Simulation summary

The (001) surface of TeSe [P212121] (16.8 Å film) was studied in r²SCAN (remark: doubtful: it includes the strain energy of another functional's geometry), where its surface energy equals 0.03 J/m².

hexagonal YInO3 [P63cm, no. 185] was studied in r²SCAN+D3(BJ)-ATM, where its ΔHf equals -2.90 eV/atom.

A sheet of HfP2O6F2 [P-3m1, no. 164] (3 ML) was studied in HISS+SOC, where its VBM depth below vacuum equals 10.00 eV.

CuAuSn [F-43m] was studied in PBEsol, where its softest optical mode frequency at q = 0 (negative if unstable) equals 105.5 1/cm.

Within HSE06, the (11-20) surface of Rb4PtAs2 [R-3m, no. 166] (14.5 Å thick) is found to have a vacuum work function of 2.24 eV.

The (100) surface of BaCaZn [I4mm, no. 107] (13.5 Å thick) was studied in LDA, where its DOS within ~0.2 eV of EF equals 0.826 states/eV per atom.

The Pt_Au defect in Ta2AuAl [Immm, no. 71] (1 out of 9) was studied in r²SCAN, where its substitutional energy equals -1.05 eV.

Within TM, the (110) surface of TiPt2Cu [P4/mmm, no. 123] (4.6 Å thick) is found to have a DOS within ~0.2 eV of EF of 0.421 states/eV per atom.

The neutral Ni_Ge defect in NiIn2GeO6 [R3, no. 146] (periodic cell with 40 atoms) was studied in LDA, where its calculated largest gap near EF equals 0.356 eV and its calculated HOMO-LUMO gap equals 0.356 eV.

Within r²SCAN, a neutral Si vacancy (site 3 of 4) in Si7C5Ge2 [Imm2] (28-atom cell, from the pure elements) is found to have a formation energy of 0.80 eV.

Within PBEsol, the Sb_Ge defect in Cu9Al2Ge [P4/mmm, no. 123] (1 out of 4) is found to have a DOS within ~0.4 eV of EF of 0.304 states/eV per atom.

The neutral Xe_i defect in Y2NiF8 [C2/m, no. 12] (periodic cell with 33 atoms) was studied in PBEsol, where its net spin magnetization integrated over the cell equals 6 μ_B and its maximum spin magnetic moment on a single atom equals 1.682 μ_B.

Within optB88-vdW, Te substituting for P in HfTiAsP [P63mc] (1 in 8) is found to have a DOS within ~0.4 eV of EF of 0.400 states/eV per atom.

Within PET-MAD-S 1.6 (machine-learned potential), the (11-20) surface of ZrTiPt2Si2 [R3m, no. 160] (4.2 Å thick) is found to have a surface energy of 2.01 J/m².

Within LDA, the neutral Hg_Al defect in KHg2AlS4 [I222, no. 23] (relative to the pure elements, supercell of 32 atoms) (remark: doubtful: it includes the strain energy of another functional's geometry) is found to have a formation energy of 3.77 eV.

Within rMS-RPBEl, the (010) surface of Ca2CoTeO6 [P21/c] (5.6 Å film) (remark: doubtful: it includes the strain energy of another functional's geometry) is found to have a surface energy of 0.95 J/m².